Crystal & Symmetry & Theory & Result \\
\hline
FeCu$_{2}$F$_{9}$ & P$\bar{3}$m1, #164 & r2SCAN+U & ∂E$_{g}$/∂p 19.4 meV/GPa; theoretical slope of E$_{g}$ versus the natural logarithm of volume -2.25 eV; theoretical a$_{V}$ (lowest direct gap) -2.26 eV; volume dependence of the magnetic moment, ∂ln m/∂ln V 0.09; bulk modulus 116 GPa \\
Bi$_{2}$Ba$_{4}$O & P2$_{1}$/m, #11 & r2SCAN+rVV10 & ∂E$_{g}$/∂p 200 meV/GPa; theoretical slope of E$_{g}$ versus the natural logarithm of volume -4.16 eV; theoretical a$_{V}$ (lowest direct gap) -4.16 eV; bulk modulus 20.9 GPa \\
Ca4P2Te & I-42d & r2SCAN+rVV10 & ∂E$_{g}$/∂p -28.1 meV/GPa; theoretical slope of E$_{g}$ versus the natural logarithm of volume 1.35 eV; theoretical a$_{V}$ (lowest direct gap) 1.55 eV; bulk modulus 48.3 GPa \\
AlIrMnTa & F$\bar{4}$3m, #216 & r²SCAN & ∂E$_{g}$/∂p -7.2 meV/GPa; theoretical slope of E$_{g}$ versus the natural logarithm of volume 1.82 eV; theoretical a$_{V}$ (lowest direct gap) 1.91 eV; bulk modulus 253 GPa \\
CuAgBa$_{2}$Se$_{2}$F$_{2}$ & P$\bar{4}$m2, #115 & r²SCAN & ∂E$_{g}$/∂p 66.5 meV/GPa; theoretical slope of E$_{g}$ versus the natural logarithm of volume -3.68 eV; theoretical a$_{V}$ (lowest direct gap) -3.68 eV; bulk modulus 55.3 GPa \\
Mg3O(CO3)2 & I-42m & r²SCAN & ∂E$_{g}$/∂p 17.6 meV/GPa; theoretical slope of E$_{g}$ versus the natural logarithm of volume -1.36 eV; theoretical a$_{V}$ (lowest direct gap) -1.58 eV; bulk modulus 77.6 GPa \\
PtPdSrO$_{6}$ & P312, #149 & r²SCAN & ∂E$_{g}$/∂p -4.7 meV/GPa; theoretical slope of E$_{g}$ versus the natural logarithm of volume 0.43 eV; theoretical a$_{V}$ (lowest direct gap) -0.55 eV; volume dependence of the magnetic moment, ∂ln m/∂ln V 0.26; bulk modulus 92.1 GPa \\
Mg$_{2}$Cu$_{3}$SbO$_{6}$ & R$\bar{3}$c, #167 & r²SCAN & ∂E$_{g}$/∂p 24.9 meV/GPa; theoretical slope of E$_{g}$ versus the natural logarithm of volume -3.01 eV; theoretical a$_{V}$ (lowest direct gap) -3.01 eV; bulk modulus 121 GPa \\
OsNa$_{5}$O$_{6}$ & C2/m, #12 & r²SCAN & ∂E$_{g}$/∂p -4.7 meV/GPa; theoretical slope of E$_{g}$ versus the natural logarithm of volume 0.31 eV; theoretical a$_{V}$ (lowest direct gap) 0.25 eV; volume dependence of the magnetic moment, ∂ln m/∂ln V 0.19; bulk modulus 65.3 GPa \\
V$_{2}$CuS$_{4}$ & F$\bar{4}$3m, #216 & r²SCAN & ∂E$_{g}$/∂p 3.6 meV/GPa; theoretical slope of E$_{g}$ versus the natural logarithm of volume -0.37 eV; volume dependence of the magnetic moment, ∂ln m/∂ln V 1.00; bulk modulus 102 GPa \\
CdZnO2 & Pna21 & r²SCAN & ∂E$_{g}$/∂p 2.9 meV/GPa; theoretical slope of E$_{g}$ versus the natural logarithm of volume -0.37 eV; theoretical a$_{V}$ (lowest direct gap) -0.37 eV; bulk modulus 127 GPa \\
InMnS₅Sn₂ & #4 & r2SCAN+rVV10 & ∂E$_{g}$/∂p -98.7 meV/GPa; theoretical slope of E$_{g}$ versus the natural logarithm of volume 2.45 eV; theoretical a$_{V}$ (lowest direct gap) 1.88 eV; volume dependence of the magnetic moment, ∂ln m/∂ln V 0.01; bulk modulus 24.8 GPa \\